DFT results

PBEsol predicts that the (101) surface of Zr2Fe (space group I4/mcm) (10.4 Å film) has an electronic density of states near the Fermi level (within about 0.2 eV) of 1.228 states/eV per atom. r2SCAN gives the (001) surface of Pt2Mo-type VNi2 (space group Immm) (11.3 Å film) (remark: doubtful: it includes the strain energy of another functional's geometry) a surface energy σ of 2.98 J m-2. PET-OMat-S (machine-learned potential) predicts that Te substituting for Sb (site 2 of 2) in Ga2AsSb (space group R3m) (1 in 8) has a substitutional energy of -0.18 eV. SCAN gives N substituting for C in TaC (space group I4/mmm) (under -1.6% of biaxial strain in the (001) plane, 1 in 16) an electronic density of states near the Fermi level (within about 0.4 eV) of 0.272 states/eV per atom.